Formula  Space group  System  Functional  Remark  Result
substitutional Cl at the O site in low-density amorphous InGaZnO₄ (ρ = 4.75 g/cm³)  -  on O site, pre-defect bond distances to Zn/In/In = 2.06/2.07/2.09 Å  HSE06  a learned potential made the glass; not checked against measurements; one site in one model  reaction energy ΔE for V_O (charge 0) + ½Cl₂ → filled site (charge +1) with E_F at the conduction band minimum (negative if favourable) -1.37 eV; reaction energy ΔE for V_O (charge +2) + ½Cl₂ → filled site (charge +1) with E_F at the conduction band minimum (negative if favourable) -2.62 eV
CdTe (cadmium telluride)  #216  tellurium vacancy at a coherent twin boundary with (111) as the twin plane, rotational twin, charge state 0  r²SCAN  not checked against measurements; the reference site may not be converged  ΔE_seg (site adjacent to the fault plane, nearest position, negative = segregation favored) -0.003 eV
gaseous CrOBr  -  name: bromooxochromium  ωB97M-V//ωB97X-D3(BJ)  not checked against measurements; spin-contaminated  VIE 9.42 eV
first transition state of Ga-As bond breaking in the wet etching of GaAs by aqueous OH⁻ (cluster model Ga(OH)₂(H₂O)-AsH₂)  -  3 further explicit waters, etchant at 1 mol/L, hydrolysis; at this point: Ga-O forms and Ga-As breaks  ωB97M-V/SMD//B3LYP-D4  -  Wiberg bond index of the Ga–As bond to the leaving group 0.24; charge of the central Ga in Knizia's intrinsic atomic orbital scheme 1.27 e; IAO atomic charge on the departing As atom -0.62 e; Wiberg bond order of the Ga–O bond being formed 0.40